Simulation summary

transfer of NO from adsorbed Co(NO) to the Co/Si-terminated CoSi₂(110) surface, leaving Co* was studied in harmonic transition-state theory on RPBE//rev-vdW-DF2, where its base-10 logarithm of the forward reaction rate constant in s⁻¹ at 200 °C equals 11.9, its base-10 logarithm of the forward reaction rate constant in s⁻¹ at 300 °C equals 12.2, its base-10 logarithm of the forward reaction rate constant in s⁻¹ at 400 °C equals 12.5 and its log₁₀(k_−1/s⁻¹), reverse step, per site with θ = 1 for each reacting adsorbate, T = 300 °C equals 4.1.
An O atom (bonded to 2 Ga and 1 Zn; 3.35 Å from the defect) at an O vacancy (charge +2; the missing O was bonded to 3 Ga; nearest metals Ga at 1.9 Å, Ga at 2.8 Å, Ga at 2.9 Å, Ga at 3.1 Å and Ga at 3.6 Å) in amorphous ternary oxide containing gallium and zinc in a mole ratio of 5 to 1 was studied in r2SCAN (remark: not checked against measurements; a learned potential made the glass; includes a lasting rearrangement of the glass; without the cell's charged background, about 0.2 eV higher per unit of positive charge; with the core hole its sign may differ), where its initial-state chemical shift of the O 1s binding energy from its mean in the defect-free film equals -0.29 eV and its change in the atom's initial-state O 1s binding energy on introducing the defect equals -0.24 eV.
Within PBEsol ΔSCF on r²SCAN+rVV10 geometries, an F atom (bonded to C; one of 3 alike) of intact adsorbed CF3 on H/Ru(0001) (1 ML, fcc hollow) (coverage 0.99 per nm²) (remark: not checked against measurements; at best metastable, as a reacted form is lower) is found to have a ΔBE(F 1s) vs. F bonded to H in HF(g) (adsorbate-free surface work function Φ added) of -3.27 eV.
Within r²SCAN+rVV10, a free-standing (011) film of 8 cation layers cut from antipolar orthorhombic (Pbca) Hf0.5Zr0.5O2 (indexed on a 10.0 × 5.2 × 5.1 Å cell, Hf and Zr in alternate planes, with 6 H2O taken up on each face per 73 Å² cell) (remark: this method missed its lab check) is found to have a surface formation energy (mean of both faces, relative to the crystal and free H2O at 0 K) of -0.1 J/m2 and a mean H₂O uptake energy per molecule, relative to the adsorbate-free film (negative if downhill) of -1.644 eV.
Within r2SCAN, a freestanding NW (wire axis ∥ [100], D = 0.42 nm) of ZrSi₂ (zirconium silicide) (space group Cmcm, No. 63) (3 atoms per repeat, as ZrSi2, 300 K, current along the wire) (remark: not checked against measurements; magnetic here, unlike the bulk, perhaps spuriously; another spin state competes) is found to have a ballistic Landauer conductance at μ − E_F = -0.2 eV of 0.978 G₀, a ballistic Landauer conductance at μ − E_F = -0.1 eV of 1.07 G₀, a ballistic Landauer conductance at μ − E_F = +0.1 eV of 0.920 G₀ and a ballistic Landauer conductance at μ − E_F = +0.2 eV of 0.587 G₀.
a regular Si-Si bond with added H and F near the interface of SiO2 on Si(001) (model 3) (1.6 Å into the Si from interface 1) was studied in HISS (remark: one site in one model; one charge is only metastable; the defect moves or rebonds away from this site; its depth differs with its charge; the same calculation in HSE06 missed its lab check), where its (+1/0) charge transition level above the Si VBM equals -0.13 eV.
An O atom (in Cl3OW; bonded to W) of reacted WOCl4 (split into Cl3OW (on Ir and O) and Cl (on Ir)) on (2×2) phase of fcc-site O on Ir(111) at 1/4 ML coverage (coverage 0.98 per nm²) was studied in PBEsol ΔSCF on r²SCAN+rVV10 geometries (remark: its lab check passed, but had no case like this; other products may be lower), where its O 1s core-level binding energy relative to E_F (calibrated against one experimental peak) equals 530.46 eV.
Within RPBE on r²SCAN geometries, vacancy-assisted tantalum migration in Ru-Ti compound RuTi (space group Pm3̄m, No. 221) (starting from Ta on Ru's site and a vacancy of Ru, whose lowest pair has Ta moved to Ti's site, rich limits set by the pure elements or spontaneous vacancies, ignoring other compounds) (remark: the same calculation in r2SCAN missed its lab check; an upper bound; diffusion in real samples may be far faster) is found to have a diffusion activation energy at the equilibrium vacancy concentration under Ru-rich conditions of 6.40 eV and a diffusion activation energy at the equilibrium vacancy concentration under Ti-rich conditions of 4.92 eV.
a BaTiO₃-based perovskite alloy with 2 Bi on the Ba sublattice and 2 Sc on the Ti sublattice per 8 formula units (one quasi-random cell, stress-free, space group Cm) was studied in r²SCAN+rVV10 (remark: not checked against measurements), where its Ba-site ECoN equals 11.6, its maximum displacement d_max of Ba from its ideal site equals 0.17 Å, its mean distance between titanium and its coordinating neighbours equals 1.921 Å, its minimum first-shell bond length R_min of Ti equals 1.781 Å, its Ti-site ECoN equals 4.8 and its maximum displacement d_max of Ti from its ideal site equals 0.27 Å.
Within r2SCAN, H diffusion along the coincidence interface of Ru(0001) with N-terminated wurtzite AlN(000-1) (matched at 4:3 surface cells, rotated by 30°, AlN strained by 0.5% and 0.5%) (remark: this method missed its lab check; an idealized interface) is found to have an energy penalty for substitutional occupancy by H relative to its most stable state there of 0.62 eV and an interstitial H energy relative to the most stable H site there of 0.00 eV.
PF adsorbed on Al-terminated NiAl(100) was studied in rev-vdW-DF2 (remark: some starts fell apart, so it may be short-lived), where its net QTAIM charge on the adsorbate equals -1.69 e, its work function change upon adsorption at one adsorbate per 1.0 nm² equals 0.38 eV and its ω_max of the adsorbate (harmonic) equals 678 cm^-1.
Within RPBE//rev-vdW-DF2, WF₆* dissociation to WF₅* + F* over F-precovered (14.5 nm⁻²), Si-terminated tetragonal WSi₂(112) (1.24 nm² cell) (remark: the barrier may be too high, as the path starts above the reactants' lowest state; the surface itself rearranges; counts from the reactant's rearranged layer; the top may be too high, as its layer is in a higher form than the reactant's; may include a further rebuilding of the surface; no saddle, and the path may rise further) is found to have an E_max of the proposed path vs. gas-phase reactant of 1.27 eV.